First-principles data

With r²SCAN+rVV10, we obtain for GaInSe₂Te in a single α-In₂Se₃-type layer with bottom-up stacking Se, Ga, Te, In, Se (relaxed from a polar start, fourfold metal below and sixfold above) (remark: another form is lower than the polar one) a lattice constant of 4.000 Å.
Calculations on a bilayer of HfSSe (Se-Hf-S from the bottom) on GaSe sliding from AbbA BcA to AbbA CaB stacking (sites lettered from the bottom, anions in capitals, strained to a common lattice) with optB86b-vdW (remark: not checked against measurements) yield a lattice constant of 3.720 Å, a change in the electrostatic potential step (vacuum above minus below) of 100.9 mV and a switchable 2D polarization (half the magnitude of the change in the vertical dipole per area) of 0.446 pC/m.
With r²SCAN+rVV10, we obtain for a 6-layer stack of BN in Ab Ca Ab Bc Ab Bc stacking (sites lettered from the bottom, anions in capitals) a lattice constant (fixed at the lone layer's) of 2.498 Å, an electrostatic potential step (vacuum above minus below) of 125.2 mV and an out-of-plane 2D polarization (positive upward) of 1.109 pC/m.
Calculations on a bilayer of GaSe-type GaInS2 (S-In-Ga-S from the bottom) on HfSe2 sliding from AbC AbbA to AbC BccB stacking (sites lettered from the bottom, anions in capitals, strained to a common lattice) with LDA (remark: not checked against measurements) yield a lattice constant of 3.667 Å, a change in the electrostatic potential step (vacuum above minus below) of -54.1 mV, a switchable 2D polarization (half the magnitude of the change in the vertical dipole per area) of 0.240 pC/m, a sliding barrier (out of AbC AbbA stacking) of 26.56 meV per unit cell, a sliding barrier per area (out of AbC AbbA stacking) of 2.281 meV/Å² and a sliding barrier (out of AbC BccB stacking) of 5.73 meV per unit cell.
With r²SCAN+rVV10, we obtain for a monolayer of Ga₂SeTe₂ adopting the α-In₂Se₃ structure, layer sequence Te–Ga–Te–Ga–Se from top to bottom (relaxed from a polar start, fourfold metal below and sixfold above) (remark: the polar form is unstable; another form is lower than the polar one) a lattice constant of 3.976 Å.
With r²SCAN+rVV10, we obtain for a bilayer of GaSe-type Ga2SSe (Se-Ga-Ga-S from the bottom) on SnS2 sliding from AbC AbbA to AbC BccB stacking (sites lettered from the bottom, anions in capitals, strained to a common lattice) (remark: not checked against measurements) a lattice constant of 3.660 Å, a biaxial strain of the SnS2 layer of 0.13 %, a biaxial strain of the GaSe-type Ga2SSe (Se-Ga-Ga-S from the bottom) layer of -0.12 %, a magnitude of the electrostatic potential step across a lone GaSe-type Ga2SSe layer on this lattice of 0.216 V, a change in the electrostatic potential step (vacuum above minus below) of 12.4 mV and a switchable 2D polarization (half the magnitude of the change in the vertical dipole per area) of 0.055 pC/m.
With LDA, we obtain for a bilayer of H-WSeTe (Te-W-Se from the bottom) on H-WSeTe (Se-W-Te from the bottom) sliding from AbA BcB to AbA CaC stacking (sites lettered from the bottom, anions in capitals) (remark: not checked against measurements) a lattice constant (fixed at the lone layer's) of 3.363 Å, a change in the electrostatic potential step (vacuum above minus below) of 71.7 mV, a switchable 2D polarization (half the magnitude of the change in the vertical dipole per area) of 0.317 pC/m, a sliding barrier of 18.86 meV per unit cell, a sliding barrier per area of 1.926 meV/Å² and a peak interlayer shear stress of 508 MPa.
With r²SCAN+rVV10, we obtain for a bilayer of BiTeI (Te-Bi-I from the bottom) sliding from AbC AcB to AbC BaC stacking (sites lettered from the bottom, anions in capitals) a lattice constant (fixed at the lone layer's) of 4.352 Å.
With optB86b-vdW, we obtain for a bilayer of SnSSe (S-Sn-Se from the bottom) on SnSSe (Se-Sn-S from the bottom) sliding from AcB CbA to AcB AcB stacking (sites lettered from the bottom, anions in capitals) (remark: not checked against measurements) a lattice constant (fixed at the lone layer's) of 3.751 Å.
With optB86b-vdW, we obtain for a bilayer of GaSe-type Ga2SSe (S-Ga-Ga-Se from the bottom) sliding from AbbA BccB to AbbA CaaC stacking (sites lettered from the bottom, anions in capitals) (remark: not checked against measurements) a lattice constant (fixed at the lone layer's) of 3.684 Å, a change in the electrostatic potential step (vacuum above minus below) of 34.2 mV and a switchable 2D polarization (half the magnitude of the change in the vertical dipole per area) of 0.151 pC/m.